Calculated properties

Task: estimate the r2SCAN meta-GGA result for FeAsSe (P21/c).
Answer: EFG V_zz (Se) -11.4 ×10²¹ V/m² and η_Q(Se) 0.29

Task: estimate the HSE06 hybrid DFT result for InSb₄F₁₃ (No. 82).
Answer: calculated band gap 4.90 eV